## Mo3Mg (space group Pm-3n)
DFT-HSE06 results
formation energy: 0.33 eV/atom

## CdZn2BiSb (space group P3m1), 3 + 3 superlattice
DFT-HSE06 results
remark: doubtful: it includes the strain energy of another functional's geometry
formation energy: 0.02 eV/atom

## HfSiC₂ (space group Pmc2₁, #26)
DFT-PBEsol results
formation energy: -0.13 eV/atom

## Zr-In compound ZrIn₃ (space group I4/mmm, #139)
DFT-r2SCAN results
formation energy: -0.33 eV/atom

## Fe-Re-Au-Ga compound FeReAu₂Ga₄ (space group Pmm2, #25), 1/1 SL
DFT-PBEsol results
formation energy: -0.02 eV/atom

## Mg-Ta-Pd compound Mg₂TaPd₃ (space group P4/mmm, #123)
PET-MAD-S 1.6 (machine-learned potential) results
formation energy: -0.54 eV/atom

## Ga4AsPSb2 (space group C2/m), 1 + 1 superlattice
DFT-PBEsol results
formation energy: -0.03 eV/atom

## B11 TiAu (space group P4/nmm)
BLYP results
remark: doubtful: it includes the strain energy of another functional's geometry
formation energy: -0.39 eV/atom

## Ir₂SiGeP₂ (space group Pm, #6), 1/1 SL
BLYP results
formation energy: -0.41 eV/atom

## Nb-Mo-W compound Nb₂Mo₅W₅ (space group P2/c, #13), 2/2 SL
PET-OMat-S (machine-learned potential) results
formation energy: -0.05 eV/atom

## TaNi2Pd (space group Pmmn)
DFT-PBEsol results
formation energy: -0.37 eV/atom

## Sr₂GaNbO₆ (strontium gallium niobium oxide) (space group Fm3̄m, #225)
DFT-HSE06 results
formation energy: -2.84 eV/atom

## Co-Rh-In compound CoRhIn₄ (space group Pmmm, #47), 1/1 SL
vdW-DF-cx results
formation energy: -0.09 eV/atom

## Nb₂Co₃Ge (niobium cobalt germanide) (space group P6₃/mmc, #194)
WC results
remark: doubtful: it includes the strain energy of another functional's geometry
formation energy: -0.34 eV/atom

## Mn-Fe compound MnFe (space group Pm3̄m, #221)
PET-OMat-S (machine-learned potential) results
formation energy: 0.08 eV/atom

## Co-Pt compound CoPt₂ (space group I4/mmm, #139)
DFT-r2SCAN results
formation energy: -0.17 eV/atom